Crystal; Symmetry; Method; Result
HgTlF₆; P-1; r2SCAN+rVV10; "m*h (11° off [011]) 4.4 m0; m*h (24° off [11−1]) 9.8 m0; m*h (17° off [1−11]) 13 m0"
In₃LiCs₂F₁₂; R-3m; r²SCAN; "valence-band hole effective mass within the ab plane 21 m0; hole mass parallel to the c-axis 17 m0"
LiTlZnBr4; P21/m; r2SCAN+rVV10; "hole effective mass along the b axis 1.2 m0; m*h (19° off [10−1]) 2.2 m0; mh* along [101] 4.4 m0"
CrVO4-type TiPO4; Cmcm; r2SCAN+U; "hole effective mass along a 2.8 m0; hole mass parallel to the c-axis 3.6 m0"
RbAgFeBr5; C2/c; r2SCAN+U+rVV10; "hole effective mass mh* at 3° from [001] 1.2 m0; hole effective mass along the b axis 7.0 m0; hole mass 3° off the bc-plane normal 12 m0"
IrAsP; P2₁/c; r²SCAN; "m*h (14° off [10−1]) 0.25 m0; hole effective mass along the b axis 0.29 m0; m*h (14° off [101]) 1.3 m0"
DyHCl₂; P6₃/mmc; r2SCAN+rVV10; "valence-band hole effective mass within the ab plane 2.0 m0; hole mass parallel to the c-axis 1.2 m0"
Zn₂CuBaF₈; P-1; r²SCAN; mh* along [110] 2.2 m0
AlCs₃Sb₂; Ibam; r2SCAN+rVV10; "hole effective mass along a 0.55 m0; hole mass parallel to the c-axis 0.69 m0; hole effective mass along the b axis 6.5 m0"
Ba2SrO3; Immm; r²SCAN; "hole effective mass along the b axis 0.37 m0; hole effective mass along a 12 m0; hole mass parallel to the c-axis 35 m0"
TcTlKBr₆; P-31c; r2SCAN+rVV10; "valence-band hole effective mass within the ab plane 0.73 m0; hole mass parallel to the c-axis 1.1 m0"
NbNa₂RbO₄; I-42m; r²SCAN; "valence-band hole effective mass within the ab plane 6.7 m0; hole mass parallel to the c-axis 13 m0"
MnCdMgF₆; P-31c; r2SCAN+U; valence-band hole effective mass within the ab plane 37 m0
CaTl₂F₄; I4/mmm; r²SCAN; "valence-band hole effective mass within the ab plane 2.3 m0; hole mass parallel to the c-axis 3.6 m0"
C₁₃H₉N₃O₅; P2₁; r2SCAN+rVV10; "hole mass 2° off the bc-plane normal 8.9 m0; hole effective mass mh* at 2° from [001] 32 m0"
MgTlPS₄; P2₁/m; r²SCAN; "hole effective mass along the b axis 0.64 m0; m*h (2° off [101]) 7.5 m0; hole band mass in a direction inclined at 21° to [100] 9.7 m0"
Cs₄HSeCl; I4mm; r2SCAN+rVV10; valence-band hole effective mass within the ab plane 1.5 m0
CaAgLiCl₄; Imma; r²SCAN; "hole mass parallel to the c-axis 2.2 m0; hole effective mass along a 4.1 m0; hole effective mass along the b axis 4.5 m0"
MgSb₂Se₄; C2/m; r2SCAN+rVV10; "m*h (9° off [10−1]) 0.39 m0; hole effective mass along the b axis 0.59 m0; hole effective mass at 29° from the c* axis 0.93 m0"
Pb₂CaBaCl₈; Pmmm; r2SCAN+rVV10; "hole effective mass along the b axis 1.3 m0; hole effective mass along a 1.6 m0; hole mass parallel to the c-axis 1.8 m0"
UY₂Rb₂Te₆; C2/m; r2SCAN+rVV10; "hole effective mass along the b axis 5.3 m0; hole mass 4° off the bc-plane normal 9.2 m0; hole effective mass mh* at 4° from [001] 24 m0"
C₁₁H₁₂Cl₂N₂OS₂; P-1; r2SCAN+rVV10; "effective hole mass along a direction 15 degrees from the crystallographic b axis 4.8 m0; m*h (19° off [01−1]) 8.0 m0; hole mass 15° off the bc-plane normal 14 m0"
IrP2O7; P-1; r²SCAN; "m*h (13° off [111]) 7.5 m0; m*h (24° off [1−10]) 11 m0; m*h (13° off [11−1]) 20 m0"
Cs₂IBr₇; I4/mmm; r2SCAN+rVV10; "valence-band hole effective mass within the ab plane 0.56 m0; hole mass parallel to the c-axis 0.33 m0"